First-principles data

r²SCAN predicts that MgCN₂ in R-3m, no. 166 (+1% strain applied along the [0001] axis) has an E_strained − E_unstrained of 1.254 meV per atom and a σ_uniaxial (tensile > 0) of 3.767 GPa. MACE-MPA-0+D3(BJ) (machine-learned potential) gives Sc3AsS2Se4 in Cm (+0.75% uniaxial strain along [010]) a minimum optical phonon frequency ω_min at the Γ point (imaginary modes negative) of 67.95 cm⁻¹. r2SCAN+SOC gives Cd₃Sn₃Se₂Te₄ in C2/m, no. 12 an average volume per atom of 28.6 Å³ per atom. HSE gives Ti3Nb2Zn in Cmmm an electronic DOS in a window of about ±0.2 eV centered on the Fermi energy of 0.985 states/eV per atom. r²SCAN gives MgMoN₂ (magnesium molybdenum nitride) in P6₃/mmc, no. 194 ((11-20)-plane biaxial strain: +2.4%) (remark: without LO-TO splitting) a highest-frequency Γ mode without LO–TO splitting of 759 cm⁻¹. MACE-MPA-0 (machine-learned potential) predicts that Li₃Nb₂BiO₉ (lithium niobium bismuth oxide) in P-3m1, no. 164 has a minimum optical phonon frequency ω_min at the Γ point (imaginary modes negative) of -235.6 cm⁻¹. LAK predicts that InSnSb (indium tin antimonide) in P3m1, no. 156 (-1.5% strain applied along the [0001] axis) (remark: doubtful) has an average Fermi velocity of 7.401 10⁵ m/s. r2SCAN+D4+SOC gives MgSiPSb in I2₁2₁2₁, no. 24 an electron effective mass m* of 0.26 m0. GGA-PBEsol gives YSc₂Rh₃Ni₆ intermetallic in C2/m, no. 12 a mixing enthalpy with respect to P4/mmm ScRhNi₂ and P4/mmm YRhNi₂ of 6.934 meV per atom, a Poisson's ratio (Voigt–Reuss–Hill average) of 0.315, a vL (polycrystal) of 5.525 km s⁻¹, a vt (polycrystal) of 2.872 km s⁻¹ and a Debye temperature (elastic) of 401.9 K. r²SCAN gives BeCd₃Se₂Te₂ in Cmm2, no. 35 an average volume per atom of 28.5 Å³ per atom. LDA gives VS₂ (vanadium sulfide) in P6₃mc, no. 186 (remark: doubtful) an average volume per atom of 15.7 Å³ per atom. r²SCAN predicts that MgZn₂Se₃ (magnesium zinc selenide) in Cm, no. 8 has an average high-frequency dielectric constant of 5.570 and a directionally averaged long-wavelength refractive index of 2.360.